Task: estimate the RPBE result for the Y-Hf-Ir compound Y3HfIr4 (space group P4/mmm) (compare: mixture).
Answer: V_RPBE 20.01 Å3/atom and RPBE formation energy -0.818 eV/atom

Task: estimate the r²SCAN result for TiLa7Rb24Sb16O48 (space group C2/m).
Answer: heat of formation -2.11 eV/atom

Q: What does r²SCAN give for the Mn-Fe-Al compound Mn4FeAl5 (space group P4/mmm)?
A: The K0 is 104 GPa.

Q: What does r2SCAN+rVV10 give for Ba8Bi5Te (barium bismuth telluride) (space group I-4)?
A: The heat of formation is -1.33 eV/atom.

Task: estimate the r2SCAN+rVV10, harmonic result for NaBiSe2 (space group R-3m).
Answer: lowest zone-center optical phonon frequency from r2SCAN (imaginary modes shown as negative) 70 cm⁻¹, ω_max(Γ) (r2SCAN, no LO-TO splitting) 173 cm⁻¹, lowest cell-doubling phonon frequency (r2SCAN, negative if imaginary) 32 cm⁻¹, r²SCAN minimum phonon frequency (negative if imaginary, otherwise set to 0) 0 cm⁻¹, max. phonon freq. (r2SCAN) 206 cm⁻¹ and phonon DOS centroid (r2SCAN) 113 cm⁻¹

Task: estimate the HSE result for Bi3InO6 (bismuth indium oxide) (space group R-3).
Answer: calculated Eg 3.50 eV

Task: estimate the r²SCAN result for FeSrTeO6 (space group C2).
Answer: magnetic moment 0.00 μB per atom

Task: estimate the r²SCAN result for the Cr-Ir compound CrIr3 (space group Pm-3m).
Answer: lowest antisite pair formation energy 0.97 eV